Task: estimate the r²SCAN result for Ag2BeSiS4 (space group Pc).
Answer: net magnetic moment 0.00 μB/atom

Q: What does r2SCANh give for Sr24ZrTi7O40 (space group No. 119)?
A: The net magnetic moment is 0.00 μB/atom.

Q: What does r²SCAN give for Co15Ga16 (space group No. 225)?
A: The net magnetic moment is 0.02 μB/atom.

Q: What does r2SCAN+rVV10 give for RbZnScS3 (space group No. 63)?
A: The net magnetic moment is 0.00 μB/atom.

Task: estimate the r2SCANh result for β-silver gallate.
Answer: net magnetic moment 0.00 μB/atom

Task: estimate the r²SCAN result for NaLiW4O12 (space group No. 38).
Answer: net magnetic moment 0.00 μB/atom

Q: What does r²SCAN give for YPd4P2 (space group P42/mnm)?
A: The net magnetic moment is 0.00 μB/atom.

Task: estimate the r2SCAN+U result for Li5Ni3Sn2O10 (space group No. 1).
Answer: net magnetic moment 0.00 μB/atom

Q: What does r²SCAN give for Sn5(AsO4)3F (space group No. 176)?
A: The net magnetic moment is 0.00 μB/atom.

Task: estimate the r²SCAN result for Ba2MnRuO6 (space group No. 166) (remark: the magnetic order is undecided).
Answer: net magnetic moment 0.10 μB/atom

Q: What does HSE06 give for SrGeO4H2 (space group No. 122)?
A: The net magnetic moment is 0.00 μB/atom.

Task: estimate the r²SCAN result for Y6OsO12 (space group No. 148) (remark: the magnetic order is undecided).
Answer: net magnetic moment 0.00 μB/atom

Q: What does r²SCAN give for MgVO3 (space group No. 63)?
A: The net magnetic moment is 0.00 μB/atom.

Q: What does HSE06 give for magnesium metaniobate (space group No. 60)?
A: The net magnetic moment is 0.00 μB/atom.

Q: What does r²SCAN give for Ge2BSb (space group No. 122)?
A: The net magnetic moment is 0.00 μB/atom.

Task: estimate the PBEsol result for ZrNiGe2 (space group No. 129).
Answer: net magnetic moment 0.00 μB/atom

Q: What does r²SCAN give for Hf2Ta2Rh (space group No. 139)?
A: The net magnetic moment is 0.00 μB/atom.

Task: estimate the r²SCAN result for Gd2Pt2Cd (space group No. 127) (remark: the magnetic order is undecided).
Answer: net magnetic moment 0.00 μB/atom

Task: estimate the r²SCAN result for triple perovskite NaBa3Ir2O9 (space group No. 194) (remark: the magnetic order is undecided).
Answer: net magnetic moment 0.00 μB/atom

Q: What does r2SCANh give for Zn7MnIn16O32 (space group P-43m) (remark: the magnetic order is undecided)?
A: The net magnetic moment is 0.09 μB/atom.

Q: What does r²SCAN give for AgAu5 (space group No. 12)?
A: The net magnetic moment is 0.00 μB/atom.

Task: estimate the r²SCAN result for LaAg4In3(SeO4)8 (space group C2/m).
Answer: net magnetic moment 0.00 μB/atom

Task: estimate the r²SCAN result for Ti53CdC27N27 (space group P1).
Answer: net magnetic moment 0.00 μB/atom

Q: What does r2SCAN+rVV10 give for low-temperature argyrodite Cu8GeS6?
A: The net magnetic moment is 0.00 μB/atom.